Task: estimate the PBE result for Ba2SrTi3O9 (space group P4/mmm) (+1% uniaxial strain along [001], other dimensions held).
Answer: strain-induced change in total energy 1.123 meV per atom and uniaxial normal stress (compression negative) 2.752 GPa